First-principles data

r²SCAN gives monoclinic InHg2KO4 (No. 12) a ΔEf of -1.09 eV atom⁻¹.
PET-OMAD, anharmonic (SCPH) (on a structure that the potential relaxed and DFT didn't) predicts that KF3 (R-3m) (temperature: 300) has a lowest static mode wavenumber in the superlattice at 300 K from SCPH using a machine-learned force field of -18 1/cm, a static frequency of the softest cell-doubling mode at 300 K (SCPH, machine-learned potential) of -18 1/cm, a static ω(Γ) of the lowest optical mode, if IR-active, at T = 300 K (SCPH, MLIP) of 62 1/cm and an anharmonicity metric σA (MLFF-based SCPH, T = 300 K) of 0.41.
r2SCAN+rVV10 gives rhombohedral NbTeI (No. 160) a calculated Eg^dir of 0.60 eV.
r2SCAN, for the best-conducting or the mean polarisation gives rhombohedral Sn2PbBa (No. 166) a first plasmon energy Ep (best-conducting or mean polarisation) of 11.71 eV.
r²SCAN predicts that rhombohedral PtCuBa2F2 (No. 160) has a ρ_calc of 7.05 g/cm³, a cohesion energy of 4.85 eV atom⁻¹ and a N(EF) of 0.182 per eV per atom.
r2SCAN+rVV10 predicts that tetragonal HgTl4I2Br4 (No. 128) has a calculated Eg^dir of 1.80 eV.
linear response in PBEsol gives hexagonal Al5Ba (No. 191) a total EPC strength of 0.47.
r²SCAN predicts that orthorhombic SnIF (No. 40) has a ΔEf of -1.43 eV atom⁻¹.
phonons alone in r2SCAN, at 300 K gives tetragonal NbGeAs (No. 129) a r2SCAN electron mean free path at 300 K of 5.9 nm.
at 532 nm, r2SCAN carried to HSE06's gap by Miller's rule gives triclinic LiBrO3·H2O (No. 1) (wavelength: 532) a highest phase-matchable effective SHG coefficient at 532 nm of 4.42 pm/V, a phase-matched figure of merit d_eff²/n³ at 532 nm of 4.154 pm²/V², a powder SHG coefficient at 532 nm of 5.09 pm/V and a maximum second-order NLO coefficient d with the second harmonic co-polarized with the 532 nm pump of 11.08 pm/V.
r2SCAN+rVV10 predicts that tetragonal Cu2KS2 (No. 139) (wavelength: 1494, thickness: 10) has a minimum plasma energy over polarizations of 1.40 eV, a principal plasma energy ratio ħω_p,mid/ħω_p,max of 1, a photon-energy span of the optically clear window above the lowest-lying plasmon mode of 0.50 eV, a reflectance at 1494 nm of 74 %, a −ε′/ε″ (1494 nm) of 2.79 and a color coordinate L* of 53.
the learned potential PET-MAD, at its own relaxed structure and not DFT's gives orthorhombic Ti2HfSb (No. 63) a MLIP-optimized volume of 18.88 Å³/atom, a MLFF formation energy at the MLFF-optimized geometry of -0.392 eV atom⁻¹ and a distance to the convex hull for the structure optimised solely with a machine-learnt potential of 57 meV per atom.
HSE06 gives orthorhombic TiCs4GeO6 (No. 36) a calculated Eg^dir of 5.38 eV.
r²SCAN predicts that LuN6 (P63/m) has a ΔEf of -0.16 eV atom⁻¹.
r²SCAN predicts that cubic Sc3GeB (No. 221) has a ΔEf of -0.59 eV atom⁻¹.
PBE gives Ta2ReSe6 (Cm) a ρ_calc of 7.82 g/cm³, an energy above the convex hull of competing phases of -29 meV per atom, a cohesion energy of 5.13 eV atom⁻¹ and a N(EF) of 0.30 per eV per atom.